Q: What does DFT-r2SCAN give for a self-trapped hole in CaC2-type BaO2?
A: The EST is 0.93 eV, the level position above the VBM is 2.15 eV, the lattice distortion energy is 1.22 eV and the hopping energy barrier E_hop is 0.37 eV.

Task: estimate the DFT-r2SCAN result for a self-trapped electron in thortveitite-type O7P2Zn2 (remark: no self-trapped carrier was found).
Answer: EST 0.00 eV

Q: What does DFT-r2SCAN give for a self-trapped electron in AgBiF4 (P4/mmm) (remark: no self-trapped carrier was found)?
A: The EST is 0.00 eV.

Q: What does r²SCAN+rVV10 give for a self-trapped electron in Zn3TeSe2 (Cc) (remark: no self-trapped carrier was found)?
A: The EST is 0.00 eV.

Task: estimate the DFT-r2SCAN result for a self-trapped electron in Ag2Se3Si (P2_1/c) (remark: no self-trapped carrier was found).
Answer: EST 0.00 eV

Task: estimate the DFT-r2SCAN result for a self-trapped hole in La6MoO12 (R-3).
Answer: EST 0.69 eV, level position above the VBM 1.92 eV and lattice distortion energy 1.23 eV

Q: What does r²SCAN+rVV10 give for a self-trapped electron in H10N6P2S (P2_1/c)?
A: The EST is 1.17 eV, the depth of the level below the bottom of the conduction band is 3.63 eV and the lattice distortion energy is 2.43 eV.

Task: estimate the DFT-r2SCAN result for a self-trapped electron in orthorhombic Bi2O9SrTa2 (Cmc2_1) (remark: no self-trapped carrier was found).
Answer: EST 0.00 eV

Task: estimate the DFT-r2SCAN result for a self-trapped electron in AgNO3 (R3c).
Answer: EST 0.35 eV, depth of the level below the bottom of the conduction band 1.66 eV and lattice distortion energy 1.31 eV

Task: estimate the DFT-r2SCAN result for a self-trapped hole in strontianite (CO3Sr) (Pnma).
Answer: EST 0.79 eV, level position above the VBM 1.90 eV, lattice distortion energy 1.11 eV and hopping energy barrier E_hop 0.25 eV

Q: What does r²SCAN+rVV10 give for a self-trapped hole in Ba2MgBi2 (Cmc21) (remark: no self-trapped carrier was found)?
A: The EST is 0.00 eV.

Task: estimate the DFT-r2SCAN result for a self-trapped hole in Li3NbO4 (P2/c).
Answer: EST 0.72 eV, level position above the VBM 2.22 eV and lattice distortion energy 1.50 eV

Q: What does DFT-r2SCAN give for a self-trapped hole in ordered In0.5Ga1.5O3 (P-1)?
A: The EST is 0.55 eV, the level position above the VBM is 1.56 eV, the lattice distortion energy is 1.01 eV and the hopping energy barrier E_hop is 0.28 eV.

Task: estimate the r²SCAN+rVV10 result for a self-trapped hole in MgZnSe2 (R3m) (remark: no self-trapped carrier was found).
Answer: EST 0.00 eV

Task: estimate the r²SCAN+rVV10 result for a self-trapped hole in Al3As5Ba3 (R-3c).
Answer: EST 0.04 eV, level position above the VBM 0.38 eV and lattice distortion energy 0.34 eV

Q: What does DFT-r2SCAN give for a self-trapped hole in Ag2GeS3 (Cmc21) (remark: no self-trapped carrier was found)?
A: The EST is 0.00 eV.

Q: What does DFT-r2SCAN give for a self-trapped hole in rutile O2Ti (remark: no self-trapped carrier was found)?
A: The EST is 0.00 eV.

Q: What does DFT-r2SCAN give for a self-trapped hole in O4PbU (Pbcm) (remark: no self-trapped carrier was found)?
A: The EST is 0.00 eV.

Task: estimate the DFT-r2SCAN result for a self-trapped hole in AlHf2Pd2Sb (I-42d) (remark: no self-trapped carrier was found).
Answer: EST 0.00 eV

Task: estimate the DFT-r2SCAN result for a self-trapped hole in O5Se2Zn (Pbcn) (remark: no self-trapped carrier was found).
Answer: EST 0.00 eV

Task: estimate the DFT-r2SCAN result for a self-trapped electron in BaAu2O4 (I41/a).
Answer: EST 0.21 eV, depth of the level below the bottom of the conduction band 0.75 eV, lattice distortion energy 0.54 eV and hopping energy barrier E_hop 0.07 eV

Task: estimate the DFT-r2SCAN result for a self-trapped hole in CdS3Zn2 (Cc) (remark: no self-trapped carrier was found).
Answer: EST 0.00 eV

Q: What does DFT-r2SCAN give for a self-trapped electron in Mg6SSe5 (C2/m) (remark: no self-trapped carrier was found)?
A: The EST is 0.00 eV.

Task: estimate the DFT-r2SCAN result for a self-trapped hole in Ca2Ge3O8 (C2/m).
Answer: EST 0.81 eV, level position above the VBM 2.05 eV, lattice distortion energy 1.24 eV and hopping energy barrier E_hop 0.37 eV

Task: estimate the r²SCAN+rVV10 result for a self-trapped electron in Ag2SnTeS2 (Imm2) (remark: no self-trapped carrier was found).
Answer: EST 0.00 eV

Q: What does DFT-r2SCAN give for a self-trapped hole in AgGaGeS4 (I-4)?
A: The EST is 0.06 eV, the level position above the VBM is 0.45 eV and the lattice distortion energy is 0.39 eV.

Q: What does DFT-r2SCAN give for a self-trapped electron in pyrochlore Ge2O7Y2 (remark: no self-trapped carrier was found)?
A: The EST is 0.00 eV.

Q: What does DFT-r2SCAN give for a self-trapped hole in marcasite-type RuTe2 (Pnnm) (remark: no self-trapped carrier was found)?
A: The EST is 0.00 eV.

Q: What does DFT-r2SCAN give for a self-trapped hole in CdCsH5Rb2 (I4/mcm)?
A: The EST is 0.23 eV, the level position above the VBM is 0.93 eV and the lattice distortion energy is 0.70 eV.

Task: estimate the DFT-r2SCAN result for a self-trapped hole in FLuO3Se (P2_1/m).
Answer: EST 0.58 eV, level position above the VBM 1.59 eV, lattice distortion energy 1.01 eV and hopping energy barrier E_hop 0.12 eV

Q: What does DFT-r2SCAN give for a self-trapped hole in BaZrN2 (P4/nmm) (remark: no self-trapped carrier was found)?
A: The EST is 0.00 eV.

Task: estimate the DFT-r2SCAN result for a self-trapped hole in alpha-Si3N4 (P31c).
Answer: EST 0.29 eV, level position above the VBM 0.86 eV and lattice distortion energy 0.57 eV